Simulation summary

Compound, Space group, System, Functional, Remark, Result
"Sc,F-codoped t-ZrO2 (P42/nmc) with 6.25% Sc on the cation sublattice and 3.12% F on the anion sublattice", -, "fully relaxed, single Zr30Sc2O62F2 SQS", LDA, the same calculation in r2SCAN+rVV10 missed its lab check, "ε_r^S (static, mean) 40.6; lowest principal static κ at fixed strain 20.4; intermediate principal static κ at fixed strain 48.5; ε_max^S (static, largest principal value) 53.0"
pristine (0001) facet of alpha-Al2O3, -, "band of the rock of CH3 bonded to N (the 2nd highest in wavenumber of 3 such; one mode per cell) at the reacting site after the step SiMe3(NMe2) → SiMe3* + NMe2*, cell covering 1.4 square nanometres", rev-vdW-DF2, not checked against measurements; the product may have lower forms, infrared band strength per cell for out-of-plane polarisation 4.2 km/mol
"InGaZnO4 (amorphous, quench rate = 3 K/ps)", -, "O atom (bonded to 1 In and 2 Zn; 3.83 Å from the defect) at interstitial H (charge -1; as a hydroxyl; nearest metals In at 2.5 Å, Zn at 2.6 Å, In at 2.6 Å, Ga at 2.8 Å and Zn at 2.8 Å)", HSE06 on r²SCAN geometries, "such values missed their lab check; a learned potential made the glass; it may ionize in a larger cell; metals trap two of the electrons, and in HSE06 such forms are almost never as stable as charge +1", ¹⁷O quadrupolar coupling constant C_Q 4.43 MHz
alpha-quartz SiO2, P3221, "vacancy of Si next to interstitial H, charge +1, spin 1, about C1 symmetry, nucleus: H with 1 O at 0.96 Å, part of the defect, 2.85 Å from the atom with the most spin", HSE06, -, isotropic ¹H HFCC a_iso -0.13 MHz; axial component b of the ¹H hyperfine tensor (with A∥ = a + 2b) 3.84 MHz; site spin magnetisation (Voronoi-cell integration) 0.003 electrons
the reaction H2O* → OH* + H* on Si-terminated hexagonal MoSi2(10-11), -, -, RPBE//rev-vdW-DF2, -, "intrinsic activation energy of the surface step, from the adsorbed reactant 0.47 eV; transition-state energy referenced to the vapor-phase reactant 0.45 eV"
polar Pca2₁ Hf0.5Zr0.5O2 containing Sc on 6.25% of cation sites together with compensating O-site vacancies on 1.56% of O sites, -, "stress-free cell, one SQS of composition Hf15Zr15Sc2O63, uniform +P to -P reversal, polar ↔ spacer layers", r2SCAN, the same calculation in r2SCAN+rVV10 missed its lab check; another path to the same state is lower; real films switch at far lower fields, "intrinsic switching field from the maximum slope of the energy path, forward 14.7 MV/cm; intrinsic coercive field for backward switching, from the steepest slope of the energy path 12.8 MV/cm"
gaseous iodoethane (EtI), -, "I atom (bonded to C), isolated molecule", r²SCAN on r²SCAN+rVV10 geometries, -, "ground-state q_Bader(I) -0.05 e; QTAIM charge of I in the presence of the core hole, including the hole's charge 0.51 e"
"the aqueous conversion of [Hf(NO3)(OH)3(H2O)3] (capped octahedral, singlet, ligand bound by 1 O) to [Hf(NO3)(OH)3(H2O)2] (octahedral, singlet, ligand bound by 1 O)", -, "balanced by liquid water; ligand, in any protonation state: nitrate", LC-ωPBE-D3(BJ)/SMD//B3LYP-D4 with no outer waters, not checked against measurements, standard-state Gibbs free energy change (25 °C) -26.4 kJ mol⁻¹
the reaction SiCl4* → SiCl3* + Cl* on Si-terminated IrSi(011) (axes b < a < c), -, -, harmonic transition-state theory on r²SCAN+rVV10//rev-vdW-DF2, the same calculation in rev-vdW-DF2 missed its lab check on barriers, "log10 of the forward rate constant in s⁻¹ at 200 °C 3.9; log10 of the forward rate constant in s⁻¹ at 300 °C 5.4; log10 of the forward rate constant in s⁻¹ at 400 °C 6.5; 300 °C reverse rate constant per site at unit coverages, log10(k/s⁻¹) -11.1; reactive sticking coefficient at 300 °C (log10) -6.1"
"amorphous mixed oxide of indium, gallium and zinc in the atomic proportions 2:3:1", -, "In atom (bonded to 5 O and 1 H; to 6 O without the defect; 1.89 Å from the defect) at an O vacancy holding one H (charge +1; as H on metal; the missing O was bonded to 2 In and 1 Ga; nearest metals Ga at 1.7 Å, In at 2.1 Å, In at 3.3 Å, In at 3.5 Å and Ga at 3.6 Å)", r2SCAN, "not checked against measurements; a learned potential made the glass; without the cell's charged background, about 0.2 eV higher per unit of positive charge; with the core hole its sign may differ", "In 1s binding energy shift without final-state effects, relative to the In average in the defect-free film 0.20 eV; initial-state indium 1s core-electron binding energy minus that of the same atom without the defect 0.32 eV"
bare Mo(110), -, "reaction MoO2Cl2 → MoO2Cl* + Cl* at a full inhibitor layer of C6H6 (bound by C6H6 → C6H5* + ½ H2; 2.6 per nm²), 1.54 nm² cell", rev-vdW-DF2//r²SCAN+rVV10, "not checked against measurements; from a constrained structure, not a true saddle; the inhibitors move aside, over an unknown barrier; the top may be a constrained point on the way into the layer", E_TS − E(separated reactants) -0.67 eV
the gas-phase dissociative ionization e⁻ + CaS → Ca⁺ + S + 2 e⁻, -, -, PBE0-D3(BJ)//ωB97X-D3(BJ), not checked against measurements, thermodynamic threshold energy at 0 K 9.56 eV